Ba in Ag at 750 K
functional: r2SCAN
GB segregation free energy: -1.27 eV
ΔE_seg (deepest site): -1.60 eV
volume change per solute atom: 26.1 Å^3